Simulation summary

| Crystal | Space group | Functional | Result |
|---|---|---|---|
| AsCuMg | P4/nmm | r2SCAN | mean phonon frequency (Mg) 206 cm-1; mean phonon frequency (Cu) 108 cm-1; mean phonon frequency (As) 153 cm-1 |
| GaInS3 | Cmc21 | r2SCAN+rVV10 | mean phonon frequency (In) 119 cm-1; mean phonon frequency (Ga) 179 cm-1; mean phonon frequency (S) 254 cm-1 |
| Na2PdP2O7 | C2/c | r2SCAN | mean phonon frequency (Na) 195 cm-1; mean phonon frequency (Pd) 185 cm-1; mean phonon frequency (P) 633 cm-1; mean phonon frequency (O) 524 cm-1 |
| AgGeF6 | P-1 | r2SCAN | mean phonon frequency (Ag) 143 cm-1; mean phonon frequency (Ge) 301 cm-1; mean phonon frequency (F) 323 cm-1 |
| Ag2CaGe2 | I4/mmm | r2SCAN | mean phonon frequency (Ca) 139 cm-1; mean phonon frequency (Ag) 94 cm-1; mean phonon frequency (Ge) 153 cm-1 |
| Se8V3W | Cm | r2SCAN+rVV10 | mean phonon frequency (V) 257 cm-1; mean phonon frequency (W) 148 cm-1; mean phonon frequency (Se) 172 cm-1 |
| ZnMnAlS4 | Imma | r2SCAN | mean phonon frequency (Zn) 146 cm-1; mean phonon frequency (Mn) 195 cm-1; mean phonon frequency (Al) 269 cm-1; mean phonon frequency (S) 251 cm-1 |
| Ge3O8Sr2 | C2/m | r2SCAN | mean phonon frequency (Sr) 155 cm-1; mean phonon frequency (Ge) 271 cm-1; mean phonon frequency (O) 468 cm-1 |
| Dy3InN | Pm-3m | r2SCAN | mean phonon frequency (Dy) 108 cm-1; mean phonon frequency (In) 106 cm-1; mean phonon frequency (N) 407 cm-1 |
| BeCdS2 | Pmc21 | r2SCAN | mean phonon frequency (Cd) 105 cm-1; mean phonon frequency (Be) 449 cm-1; mean phonon frequency (S) 267 cm-1 |
| CuNi2IrO6 | R3 | r2SCAN+U | mean phonon frequency 353 cm-1; Debye temperature of the mean phonon frequency 678 K; widest phonon gap 16 cm-1; zero point energy 65.7 meV/atom; isochoric specific heat at 298 K 0.411 J/(g K) |
| PdSe3Sn | C2/m | r2SCAN+rVV10 | mean phonon frequency (Pd) 144 cm-1; mean phonon frequency (Sn) 142 cm-1; mean phonon frequency (Se) 151 cm-1 |